Crystal, System, Functional, Remark, Solute segregation energy from its most stable site in bulk Cu to the most favourable segregation site (negative for exothermic segregation) [eV]
Mo-doped Σ5 (310)[001] symmetric tilt grain boundary in fcc Cu, solute coverage 1.24 atoms/nm², DFT-PBEsol, the same calculation in r2SCAN missed its lab check, -0.78